[r2SCAN meta-GGA] Ag₂OF (C2/m, #12): net magnetic moment = 0.0 μB per atom
[DFT (PBEsol)] AgSbS₂ (P4₁22, #91): density = 5.86 g/cm³, energy above competing phases = 21 meV/atom, states at Fermi level = 0.01 per eV per atom [lab value: AgSbS2 (phase not stated): density 5.2 g/cm³]
[r2SCAN meta-GGA] Tm₅ZrMnCo₉Si₂ (P3m1, #156): density = 9.83 g/cm³, energy above competing phases = 60 meV/atom, states at Fermi level = 0.44 per eV per atom
[r2SCAN+rVV10] WSe5 (P21): formation energy = -0.2 eV per atom